DFT results

With MACE-MPA-0+D3(BJ) (machine-learned potential), we obtain for Mg3Sn2ZnO6 (space group P4mm) (at 6 GPa) an average volume per atom of 13.5 Å3/atom.
With DFT-r2SCAN, we obtain for Ti3Pd2PtGe2Si (space group Amm2) (+3% uniaxial strain along [001]) an a of 3.653 Å, a cell length b of 11.30 Å, a length of lattice vector c of 6.720 Å, a calculated density of 8.679 g/cc, a mean nearest-neighbour distance of 2.551 Å and a shortest center-to-vertex distance in the Pd coordination polyhedron of 2.477 Å.
With rev-vdW-DF2, we obtain for SnZnSCl<sub>2</sub> (space group Cmcm) (under uniaxial strain of -1.6% in the [001] direction) a theoretical energy gap of 2.13 eV.
Calculations on SbInF<sub>6</sub> (space group R-3) (-2.25% equibiaxial strain in (0001)) with DFT-r2SCAN yield an a of 5.269 Å, a length of lattice vector c of 15.49 Å, a calculated density of 4.690 g/cc, a mean nearest-neighbour distance of 2.102 Å, a shortest center-to-vertex distance in the F coordination polyhedron of 2.090 Å and a maximum first-shell F–neighbour separation r<sub>max</sub> of 2.190 Å.